Simulation summary

According to DFT (r2SCAN), a nanosheet of monoclinic CrGaSe3 in P2_1/m (2 layers) has a hole conductivity effective mass (directional harmonic mean) of 0.527 m₀ and a largest on-site spin moment of 3.048 μ_B. According to DFT (r2SCAN), Mg substituting for Mn in MnCo2Ge in Fm-3m (1 in 8) has a substitution energy of 1.19 eV. According to hybrid DFT (HSE06), a (010) slab of Y3Au2Zn3 (about 10 Å thick (on the ordered crystal's own axes)) has an electron work function of 3.15 eV. According to hybrid DFT (HSE06), a hafnium dopant on a zirconium site (HfZr) in tetragonal Zr2PdAl in P4/mmm (1 in 16) has a D(E) averaged from about 0.4 eV below to about 0.4 eV above EF of 0.601 states/eV per atom. At the r2SCAN-L level, ThSi2-type YSi2 in I41/amd shows a D(E) averaged from about 0.4 eV below to about 0.4 eV above EF of 0.441 states/eV per atom. According to DFT (r2SCAN), tetragonal TaTi6Nb5Al12 in I4mm has a D(E) averaged from about 0.4 eV below to about 0.4 eV above EF of 0.629 states/eV per atom and an enthalpy of mixing ΔH_mix from the P4/mmm end members TiNbAl2 and TaTiAl2 of 0.646 meV per atom. At the DFT (PBEsol) level, a palladium dopant on a lithium site (PdLi) in antifluorite Li2O (1 in 32) shows a substitution energy of 5.26 eV. At the hybrid DFT (HSE06) level, the (110) surface of Sc3Ag2Ga4 in C2/m (11.8 Å film) shows a theoretical bandgap energy of 0.00 eV. At the DD-RSH-CAM level, the neutral phosphorus vacancy (VP) (next to 2 Al and 2 Ga) in monoclinic GaAl2P2As in Cm (36-atom cell) (remark: doubtful) shows a total spin moment per cell of 0.000 μ_B and a largest on-site spin moment of 0.000 μ_B. According to DFT (PBEsol), orthorhombic Sc2BiSbO8 in Cmmm (remark: without LO-TO splitting) has a highest optical phonon frequency at Γ of 715 cm^-1. According to DFT (PBEsol), an orthorhombic AuBi(0 0 1) slab in Fddd (11.6 Å film) has a D(E) averaged from about 0.2 eV below to about 0.2 eV above EF of 0.482 states/eV per atom. At the r2SCAN+rVV10 level, a gallium dopant on a silicon site (GaSi) (next to 3 Co, 3 Mo, 1 Ru and 3 Si) in trigonal Mo3RuCo2Si3 in P3m1 (1 in 12) shows a D(E) averaged from about 0.4 eV below to about 0.4 eV above EF of 0.537 states/eV per atom. At the DD-RSH-CAM level, a boron dopant on an aluminum site (BAl) (site 1 of 3) in rhombohedral GaAl5N5P in R3 (1 in 10) shows a theoretical largest Eg near the Fermi energy of 3.674 eV and a theoretical electronic gap between occupied and empty levels of 3.674 eV. At the r2SCAN+rVV10 level, monoclinic PbBi2Te2Se2 in P2/m shows a theoretical bandgap energy of 0.54 eV. According to DFT (PBEsol), CaAl2S2Se2 in Cccm has a theoretical largest Eg near the Fermi energy of 3.113 eV and a theoretical electronic gap between occupied and empty levels of 3.113 eV. At the DFT (r2SCAN) level, a neutral Te vacancy in HfTiSe2Te2 in P-3m1 (54-atom cell, from the pure elements) (remark: doubtful: it includes the strain energy of another functional's geometry) shows an energy of formation of 2.66 eV.